First-principles data

rhombohedral Ag3Pt2 in R-3m; PET-MAD-S 1.6 (machine-learned potential); lowest optical phonon frequency at Γ (imaginary shown as negative) 30.50 cm-1
Ge3N4 in P31c, Cu substituting for Ge (site 2 of 2), 1 in 12; r2SCAN+rVV10 (remark: doubtful: it includes the strain energy of another functional's geometry); substitutional energy 4.96 eV